Mg2AuAgZnCd [P3m1] (superlattice, 2/2 stacking) was studied in PW91 (remark: doubtful: it includes the strain energy of another functional's geometry), where its formation energy equals -0.26 eV atom⁻¹.

Within GGA-PBEsol, KInOSe [Pmm2] is found to have a formation energy of -1.07 eV atom⁻¹.

Within PET-OMat-S (machine-learned potential), YCuZnP2 [P3m1] is found to have a formation energy of -0.80 eV atom⁻¹.

Within GGA-PBE, Ba2Cd2BiAsF2 [P21/m] (2 + 2 superlattice) is found to have a formation energy of -1.80 eV atom⁻¹.

Within GGA-PBE, ScInAlGaO6 [R3] (superlattice, 1/1 stacking) is found to have a formation energy of -2.44 eV atom⁻¹.

SrLaPd4Ge4 [Pmmn] (2 + 2 superlattice) was studied in GGA-PBE, where its formation energy equals -0.77 eV atom⁻¹.

Within GGA-PBEsol, SiC3 [P-4m2] is found to have a formation energy of 0.40 eV atom⁻¹.

Within PET-OMat-S (machine-learned potential), Li4Ag2BiSb [P-4m2] (2 + 2 superlattice) is found to have a formation energy of -0.40 eV atom⁻¹.

ordered Hf0.5Zr0.5O2 [Pc] was studied in vdW-DF-cx, where its formation energy equals -3.74 eV atom⁻¹.

Within GGA-PBEsol, ordered CdS0.5Te0.25Se0.25 [P-4m2] (superlattice, 3/3 stacking) is found to have a formation energy of -0.52 eV atom⁻¹.

Within PBE+D3(BJ), a sheet of Sb2SSeTe is found to have a formation energy of -0.16 eV atom⁻¹.

Within GGA-PBE, SiMoN2 [P63/mmc] (remark: doubtful: it includes the strain energy of another functional's geometry) is found to have a formation energy of 0.00 eV atom⁻¹.

Within DFT-LDA, NbMoSSeTe2 [P3m1] (1 + 1 superlattice) (remark: doubtful: it includes the strain energy of another functional's geometry) is found to have a formation energy of -0.63 eV atom⁻¹.

AlGaCO [P3m1] (superlattice, 3/3 stacking) was studied in r²SCAN (remark: doubtful: it includes the strain energy of another functional's geometry), where its formation energy equals -0.93 eV atom⁻¹.

Within MACE-MPA-0 (machine-learned potential), AlGaNP [Pm] (1 + 1 superlattice) is found to have a formation energy of -0.51 eV atom⁻¹.

AgSn [R-3m] was studied in GGA-PBE (remark: doubtful: it includes the strain energy of another functional's geometry), where its formation energy equals 0.09 eV atom⁻¹.